Calculated properties

Within DD-RSH-CAM, carbon on the arsenic site in ordered AlSb0.125As0.875 (F-43m) (an ordered alloy, on the 24g site with 4 Al neighbours at a mean 2.47 Å) is found to have a distance from the C atom to its nearest neighbour, Al (charge -1) of 2.02 Å and a displacement of the C atom from the lattice site (charge -1) of 0.00 Å.